First-principles data

We ran r2SCAN+rVV10 on chromium(III) fluoride (space group No. 167) and found that its net magnetic moment μ is 0.0 μ_B/atom.